DFT results

At the PBEsol level, a neutral Al vacancy (V_Al) (site 2 of 2) in C14 ZrAl2 (Al-rich case, periodic cell with 36 atoms) (remark: doubtful: the reference from which the result counts may be unsound) shows a formation energy E_f of 2.15 eV.

At the PET-OMAD-S (machine-learned potential) level, a neutral Nb vacancy (V_Nb) in Ta4NbC5 in R-3m, rhombohedral (supercell size: 40 atoms, reference: pure elements) shows a formation energy E_f of 4.50 eV.

At the MACE-MPA-0 (machine-learned potential) level, the neutral O self-interstitial (O_i) in periclase (MgO) (Mg-rich case, periodic cell with 54 atoms) shows a formation energy E_f of 7.83 eV.

According to PET-OMat-S+D3(BJ) (machine-learned potential), a neutral Ga vacancy (V_Ga) (site 2 of 2) in In3GaSe4 in P3m1, trigonal (supercell size: 48 atoms, reference: pure elements) has a formation energy E_f of 1.91 eV.

At the PBE level, a neutral N vacancy (V_N) (site 1 of 3) in YSc4N5 in Immm, orthorhombic (supercell size: 30 atoms, reference: pure elements) shows a formation energy E_f of 3.19 eV.

According to PBE, a neutral C vacancy (V_C) in HfC in P63/mmc, hexagonal (C-rich case, periodic cell with 32 atoms) (remark: doubtful) has a formation energy E_f of 1.95 eV.

At the PBE level, a neutral Li interstitial (Li_i) in GeSi5N8 in Pm, monoclinic (supercell size: 28 atoms, reference: pure elements) (remark: doubtful: it includes the strain energy of another functional's geometry) shows a formation energy E_f of 2.03 eV.

According to PBE+D3(BJ), a neutral Al vacancy (V_Al) (next to 4 Ag and 8 Al) in AgAl3 in C2/m, monoclinic (Ag-rich case, periodic cell with 36 atoms) (remark: doubtful: it includes the strain energy of another functional's geometry) has a formation energy E_f of 0.82 eV.